optB88-vdW//r2SCAN+rVV10 predicts that the reaction [C2H3O2]* + Ru(dmbd)(CO)3 → [C2H3O2]Ru(dmbd)(CO)2* + CO (Ru(dmbd)(CO)3 = tricarbonyl(2,3-dimethylbutadiene)ruthenium) at a full inhibitor layer of acetic acid (bound by AcOH + OH* → C2H3O2* + H2O; 3.4 per nm²), less one molecule per cell, on amorphous SiO2 with 4.1 OH per nm² (1.45 nm² cell) (remark: not checked against measurements; an unconfirmed saddle; one patch of a glass that a learned potential made; the slab has a lower form) has an energy of the transition state with respect to the separated reactants of 0.79 eV and a surface reaction barrier starting from the adsorbed state of 1.76 eV. rev-vdW-DF2//r2SCAN+rVV10 gives the reaction Ru(EtCp)2 → Ru(EtCp)* + EtCp* (Ru(EtCp)2 = bis(ethylcyclopentadienyl)ruthenium) on bare Ru(0001) (1.01 nm² cell) (remark: r2SCAN+rVV10 missed its lab check on barriers; a higher saddle may lie on the way; a structure isn't fully relaxed) an energy of the transition state with respect to the separated reactants of -0.58 eV. r2SCAN+rVV10 predicts that the reaction N-H* + Ru(tmm)(CO)3 → N-Ru(CO)3(tmm·H)* (Ru(tmm)(CO)3 = tricarbonyl(trimethylenemethane)ruthenium) on amorphous Si3N4 with 4.3×10¹⁴ cm⁻² NH2 and 4.3×10¹⁴ cm⁻² NH (1.16 nm² periodic slab model) (remark: this method missed its lab check on barriers; its edge-sharing tetrahedra may be unusually reactive; one patch of a glass that a learned potential made; the reference surface relaxed to a lower form; the saddle may be that of another motion; the slab has a lower form) has an energy of the transition state with respect to the separated reactants of 0.37 eV. optB88-vdW//r2SCAN+rVV10 gives the reaction Ru(tmm)(CO)3 → Ru(tmm)(CO)2* + CO* (Ru(tmm)(CO)3 = tricarbonyl(trimethylenemethane)ruthenium) at a full inhibitor layer of butanethiol (bound by BuSH → C4H9S* + ½ H2; 5.6 per nm²) on bare TiN(100) surface (1.78 nm² periodic slab model) (remark: not checked against measurements; from a constrained structure, not a true saddle; the inhibitors move aside, over an unknown barrier; the reference layer relaxed to a lower form) an energy of the transition state with respect to the separated reactants of 5.47 eV and a shift of the transition-state energy by the inhibitor, inhibited less uninhibited surface, each at its best site of 6.04 eV. rev-vdW-DF2//r2SCAN+rVV10 gives the reaction Mo(PhEt)2 → C16H19Mo* + H* (by C-H scission; Mo(PhEt)2 = bis(ethylbenzene)molybdenum) at a full inhibitor layer of acetylacetone (enol) (bound by Hacac → C5H7O2* + ½ H2; 2.7 per nm²) on clean tungsten (110) surface (1.48 nm² periodic slab model) (remark: not checked against measurements; an unconfirmed saddle) an energy of the transition state with respect to the separated reactants of 1.26 eV, a surface reaction barrier starting from the adsorbed state of 1.91 eV and a shift of the transition-state energy by the inhibitor, inhibited less uninhibited surface, each at its best site of 4.51 eV. r2SCAN on r2SCAN+rVV10 geometries gives the reaction Si-O + HF → Si-F + H-O of one molecule with one Si-O bond in amorphous carbon-doped silicon oxide (SiCOH) with a methyl/Si molar ratio of unity (represented by Si22C22O33H66) (scissile bond of 1.63 Å chosen to give a low-energy transition structure, attacked Si center bearing 3 O and 1 C, departing O 2-fold coordinated by Si with a bond angle of 132°) (remark: barely checked against measurements; the glass is a bond-switching model; probably about 0.2 eV too low, to judge by coupled cluster on molecules; the highest of 2 saddles; a higher saddle may lie on the way) a transition-state energy relative to the gas-phase molecule and pristine glass of 0.68 eV and a transition-state energy above the molecule's lowest state beside the bond of 1.12 eV. rev-vdW-DF2//r2SCAN+rVV10 gives the reaction [CH2O]* + Mo(NtBu)2(NMe2)2 → NMe2* + [CH2O]Mo(NtBu)2(NMe2)* (Mo(NtBu)2(NMe2)2 = bis(tert-butylimido)bis(dimethylamido)molybdenum) at a full inhibitor layer of trimethoxy(propyl)silane (bound by Si(nPr)(OMe)3 → SiC5H13O2* + CH2O* + ½ H2; 2.0 per nm²), less one molecule per cell, on clean molybdenum (110) surface (1.54 nm² periodic slab model) (remark: not checked against measurements) an energy of the transition state with respect to the separated reactants of 0.07 eV, a surface reaction barrier starting from the adsorbed state of 1.12 eV and an E(adsorbed products) − E(separated reactants) of -0.88 eV. r2SCAN on r2SCAN+rVV10 geometries predicts that the reaction Si-N + H2O → Si-OH + H-N of one molecule with one Si-N bond in H-containing amorphous SiOCN (11 at.% H, simulated as Si40O40N18C10H14) (for a single 1.75 Å bond selected for a low-lying final state, target Si attached to 2 O and 2 N, leaving N 3-fold coordinated by Si at 125° and 126° to the bond) (remark: barely checked against measurements; the glass is a bond-switching model; probably about 0.2 eV too low, to judge by coupled cluster on molecules) has a transition-state energy relative to the gas-phase molecule and pristine glass of 1.22 eV and a transition-state energy above the molecule's lowest state beside the bond of 1.73 eV. HSE06-D3(BJ)//r2SCAN+rVV10 gives the reaction O-H* + MoO2Cl2 → O-MoO2Cl* + HCl at a full inhibitor layer of phenol (bound by phenol + OH* → C6H5O* + H2O; 3.6 per nm²), less one molecule per cell, on a-Al2O3 with a surface OH coverage of 7.2 per nm² (1.11 nm² periodic slab model) (remark: not checked against measurements; one patch of a glass that a learned potential made; the slab has a lower form) an energy of the transition state with respect to the separated reactants of -0.06 eV, a surface reaction barrier starting from the adsorbed state of 1.09 eV, an E(adsorbed products) − E(separated reactants) of -0.48 eV and a reaction energy between isolated reactants and isolated products of -0.13 eV. ωB97M-V//r2SCAN+rVV10 predicts that the reaction O-H* + Ru(tmm)(CO)3 → O-Ru(CO)3(tmm·H)* (Ru(tmm)(CO)3 = tricarbonyl(trimethylenemethane)ruthenium) at a full inhibitor layer of 3-hexyne (bound by hexyne + H* → C6H11*; 2.5 per nm²), less one molecule per cell, on amorphous HfO2 with 6.7 OH per nm² (1.19 nm² cell) (remark: not checked against measurements; from a constrained structure, not a true saddle; one patch of a glass that a learned potential made; the true top may be higher) has an energy of the transition state with respect to the separated reactants of 0.72 eV, a surface reaction barrier starting from the adsorbed state of 1.61 eV and a shift of the transition-state energy by the inhibitor, inhibited less uninhibited surface, each at its best site of 0.17 eV. r2SCAN+rVV10 predicts that the reaction HfCl4 → HfCl3* + Cl* at a full inhibitor layer of hexanethiol (bound by HexSH → C6H13S* + ½ H2; 6.1 per nm²) on bare Cu(111) (1.48 nm² cell) (remark: not checked against measurements; an inhibitor lifts off the surface, over an unknown barrier; from a constrained structure, not a true saddle; includes a rearrangement of the surface; the inhibitors move aside, over an unknown barrier; the top may be a constrained point on the way into the layer) has an energy of the transition state with respect to the separated reactants of 1.57 eV, a surface reaction barrier starting from the adsorbed state of 1.87 eV and a shift of the transition-state energy by the inhibitor, inhibited less uninhibited surface, each at its best site of 2.69 eV.